NbGaPb2O6 in P4/mmm
functional: DFT-PBEsol
lowest optical phonon at the zone centre (negative if imaginary): -123.5 cm⁻¹

ZnCdMgO3 in P-3m1
functional: DFT-PBEsol
lowest optical phonon at the zone centre (negative if imaginary): 57.42 cm⁻¹